strontium calcium vanadium oxide (SrCaVO<sub>4</sub>) in P4/nmm, no. 129 by r2SCAN+U -> net magnetization 0.00 μB per atom
Ac2MgO4 in I4/mmm by r2SCAN meta-GGA -> average volume per atom 14.7 A^3/atom
OsO<sub>2</sub>F in Cc, no. 9 by r2SCAN+rVV10 -> largest altermagnetic band splitting 0.38 eV, average altermagnetic spin splitting 0.091 eV, energy by which the lowest altermagnetic ordering is favored over its best non-AM competitor 58.5 meV per magnetic atom
Li<sub>3</sub>TeS<sub>3</sub>Br in R3m, no. 160 by r2SCAN meta-GGA -> formation enthalpy -1.00 eV atom⁻¹
manganese vanadium oxide (MnVO<sub>4</sub>) in C2/m, no. 12 by r2SCAN+U+rVV10 -> largest atomic magnetic moment 3.28 μB, μ<sub>0M</sub> 0.00 T, ferromagnetic stabilization energy relative to the lowest competing magnetic order -2 meV per magnetic atom
Mn(HCO<sub>3</sub>)<sub>2</sub> in C2/c, no. 15, element: H by r2SCAN+U+rVV10 -> electric field gradient V<sub>zz</sub> at the H site 2.51 10²¹ V/m², field-gradient asymmetry (V<sub>xx</sub> − V<sub>yy</sub>)/V<sub>zz</sub> at the H nucleus 0.17, ²H quadrupole coupling constant 0.174 MHz, ν_+(²H NQR) 0.138 MHz
CsCdAs in P63/mmc, start: HSE06 by GW (G0W0@HSE06) -> calculated energy band gap 0.68 eV
cesium iron fluoride (CsFeF<sub>4</sub>) in P4/mmm, no. 123 by HSE06 hybrid DFT -> calculated energy band gap 4.94 eV
tantalum tungsten boride (Ta<sub>2</sub>WB<sub>4</sub>) in Immm, no. 71 by DFT (PBE) -> calculated energy band gap 0.00 eV
iron osmium chloride (FeOsCl<sub>8</sub>) in C2/c, no. 15 by r2SCAN+U+rVV10 -> net magnetization 0.00 μB per atom
platinum bromide (PtBr<sub>2</sub>) in C2/m, no. 12 by HSE06+D3 -> net magnetization 0.00 μB per atom
scandium ruthenium phosphide (ScRu<sub>6</sub>P<sub>4</sub>) in P-6m2, no. 187 by r2SCAN meta-GGA -> formation enthalpy -0.79 eV atom⁻¹